Simulation summary

Compound, System, Method, Remark, Unit-cell edge length a [angstrom], c-axis lattice constant [angstrom]
"Al0.75Sc0.25N:Zr with compensating cation vacancies, layered hexagonal with the layers fixed flat, cation-site fractions 6.25% Zr and 2.08% vacant", "in-plane lattice fixed to that of wurtzite (0001) at +3% biaxial strain, one Al32Sc12Zr3N48 special quasirandom structure", DFT (r2SCAN), not checked against measurements, 3.377, 4.380
"layered hexagonal phase of AlN with an antimony cation fraction of 4.17%, constrained to stay flat", "unstressed, disorder represented by a single Al46Sb2N48 quasirandom cell", DFT (r2SCAN), not checked against measurements, 3.322, 4.200